DFT results

Potassium at the rubidium position in Rb₂NiCl₅ (I4mm, #107) (1 in 8) was studied in PBEsol+DMFT, where its largest persistent d-electron local moment in the paramagnet equals 1.031 μ_B and its maximum instantaneous local moment of a d shell equals 1.389 μ_B.

Ti4Fe5Ga (P4/mmm) was studied in PBEsol+DMFT, where its largest persistent d-electron local moment in the paramagnet equals 0.222 μ_B, its maximum instantaneous local moment of a d shell equals 1.710 μ_B and its QP mass enhancement equals 1.305.

Within PBEsol+DMFT, Co₆Cu(001) (C2/m, #12) (14.7 Å film) is found to have a largest persistent d-electron local moment in the paramagnet of 1.235 μ_B, a maximum instantaneous local moment of a d shell of 1.756 μ_B and a QP mass enhancement of 2.700.

Within PBEsol+DMFT, a neutral iridium vacancy (site 2 of 2) in Nb₅Ir₄Zn (P4/mmm, #123) (40-atom cell) is found to have a largest persistent d-electron local moment in the paramagnet of 0.151 μ_B and a maximum instantaneous local moment of a d shell of 1.760 μ_B.

Within PBEsol+DMFT, gallium at the germanium position in Sc₂V₂Ge₂N (I4/mmm, #139) (1 in 10) is found to have a largest persistent d-electron local moment in the paramagnet of 0.417 μ_B and a maximum instantaneous local moment of a d shell of 1.895 μ_B.

Within PBEsol+DMFT, the (110) surface of RhPd5 (P4/mmm) (3.9 Å film) is found to have a largest persistent d-electron local moment in the paramagnet of 0.577 μ_B, a maximum instantaneous local moment of a d shell of 1.384 μ_B and a QP mass enhancement of 1.440.

Y₂CoNiB₂N₂ (P4̄m2, #115) was studied in PBEsol+DMFT, where its largest persistent d-electron local moment in the paramagnet equals 0.090 μ_B and its maximum instantaneous local moment of a d shell equals 1.420 μ_B.

Within PBEsol+DMFT, neutral interstitial hydrogen in PdGaO₂ (P6₃/mmc, #194) (32-atom cell) is found to have a largest persistent d-electron local moment in the paramagnet of 0.151 μ_B and a maximum instantaneous local moment of a d shell of 0.920 μ_B.

Within PBEsol+DMFT, CuInO₃(112̄0) (R3m, #160) (6.8 Å film) is found to have a largest persistent d-electron local moment in the paramagnet of 0.035 μ_B and a maximum instantaneous local moment of a d shell of 0.892 μ_B.

Within PBEsol+DMFT, Sr₂CuO₃ (distrontium copper trioxide) (Immm, #71) is found to have a largest persistent d-electron local moment in the paramagnet of 0.131 μ_B and a maximum instantaneous local moment of a d shell of 0.758 μ_B.

Within PBEsol+DMFT, SrLaCo₂O₅ (P4/mmm, #123) is found to have a largest persistent d-electron local moment in the paramagnet of 2.927 μ_B and a maximum instantaneous local moment of a d shell of 3.019 μ_B.

Within PBEsol+DMFT, Fe₂CoNi₃(112̄0) (P3̄m1, #164) (3.7 Å film) is found to have a largest persistent d-electron local moment in the paramagnet of 2.700 μ_B and a maximum instantaneous local moment of a d shell of 2.866 μ_B.

Cu2MnZrS4 (Fmm2) was studied in PBEsol+DMFT, where its largest persistent d-electron local moment in the paramagnet equals 4.650 μ_B and its maximum instantaneous local moment of a d shell equals 4.690 μ_B.

A (001) film of NiHfAs2 (about 13 Å thick (on the ordered crystal's own axes), with P for the outermost As) was studied in PBEsol+DMFT, where its largest persistent d-electron local moment in the paramagnet equals 0.079 μ_B, its maximum instantaneous local moment of a d shell equals 1.006 μ_B and its QP mass enhancement equals 1.108.

SrLaRu₂Si₂ (P4mm, #99) was studied in PBEsol+DMFT, where its largest persistent d-electron local moment in the paramagnet equals 0.064 μ_B and its maximum instantaneous local moment of a d shell equals 1.420 μ_B.

VB₂ (vanadium diboride) (P3̄m1, #164) was studied in PBEsol+DMFT, where its largest persistent d-electron local moment in the paramagnet equals 0.118 μ_B and its maximum instantaneous local moment of a d shell equals 1.762 μ_B.

A neutral oxygen vacancy (site 3 of 3) in βII-dilithium manganese silicate (32-atom cell) was studied in PBEsol+DMFT, where its largest persistent d-electron local moment in the paramagnet equals 4.846 μ_B and its maximum instantaneous local moment of a d shell equals 4.862 μ_B.

Within PBEsol+DMFT, half-Heusler ZrPdGe (F-43m) is found to have a largest persistent d-electron local moment in the paramagnet of 0.000 μ_B and a maximum instantaneous local moment of a d shell of 0.846 μ_B.

Au substituting for Ir (site 2 of 3) in Y2FeIr4P3 (C222) (1 in 12) was studied in PBEsol+DMFT, where its largest persistent d-electron local moment in the paramagnet equals 2.208 μ_B and its maximum instantaneous local moment of a d shell equals 2.513 μ_B.

Within PBEsol+DMFT, Sc₂MnRh₃ (Cmmm, #65) is found to have a largest persistent d-electron local moment in the paramagnet of 3.994 μ_B and a maximum instantaneous local moment of a d shell of 4.090 μ_B.

Phosphorus at the nitrogen position (next to 3 Mo and 3 W) in WMo₂CrN₄ (P6̄m2, #187) (1 in 16) was studied in PBEsol+DMFT, where its largest persistent d-electron local moment in the paramagnet equals 0.743 μ_B and its maximum instantaneous local moment of a d shell equals 2.056 μ_B.

Within PBEsol+DMFT, WCo₄Al (P3̄m1, #164) is found to have a largest persistent d-electron local moment in the paramagnet of 0.541 μ_B, a maximum instantaneous local moment of a d shell of 1.517 μ_B and a QP mass enhancement of 1.591.

WTiSiGe₃(100) (C2, #5) (8.4 Å film) was studied in PBEsol+DMFT, where its largest persistent d-electron local moment in the paramagnet equals 0.124 μ_B, its maximum instantaneous local moment of a d shell equals 1.632 μ_B and its QP mass enhancement equals 1.063.

Sb substituting for Sn in MnZnSnO4 (Imma) (1 in 4) was studied in PBEsol+DMFT, where its largest persistent d-electron local moment in the paramagnet equals 4.800 μ_B and its maximum instantaneous local moment of a d shell equals 4.820 μ_B.

Hf₂TiInN (P4/mmm, #123) was studied in PBEsol+DMFT, where its largest persistent d-electron local moment in the paramagnet equals 0.340 μ_B and its maximum instantaneous local moment of a d shell equals 1.588 μ_B.

A neutral titanium vacancy in TiFePd₄ (Cmmm, #65) (36-atom cell) was studied in PBEsol+DMFT, where its largest persistent d-electron local moment in the paramagnet equals 2.737 μ_B and its maximum instantaneous local moment of a d shell equals 2.876 μ_B.

Ca₆NbO₈ (I4/mmm, #139) was studied in PBEsol+DMFT, where its largest persistent d-electron local moment in the paramagnet equals 0.868 μ_B and its maximum instantaneous local moment of a d shell equals 1.474 μ_B.

Within PBEsol+DMFT, phosphorus at the tellurium position (next to 3 Pd) in HfPdTe₄ (P3̄m1, #164) (1 in 16) is found to have a largest persistent d-electron local moment in the paramagnet of 0.029 μ_B and a maximum instantaneous local moment of a d shell of 0.843 μ_B.

Within PBEsol+DMFT, NaAgV₂O₄F₄ (P2/c, #13) is found to have a largest persistent d-electron local moment in the paramagnet of 0.066 μ_B and a maximum instantaneous local moment of a d shell of 1.439 μ_B.

Within PBEsol+DMFT, a neutral cobalt vacancy (site 2 of 3) in Co₅Ag₃ (P2/m, #10) (32-atom cell) is found to have a largest persistent d-electron local moment in the paramagnet of 1.356 μ_B and a maximum instantaneous local moment of a d shell of 1.773 μ_B.

Hf4Ni3P8 (P-4m2) was studied in PBEsol+DMFT, where its largest persistent d-electron local moment in the paramagnet equals 0.051 μ_B and its maximum instantaneous local moment of a d shell equals 0.979 μ_B.

Within PBEsol+DMFT, N substituting for C in Mn3GeC (I4/mcm) (1 in 8) is found to have a largest persistent d-electron local moment in the paramagnet of 1.262 μ_B and a maximum instantaneous local moment of a d shell of 2.361 μ_B.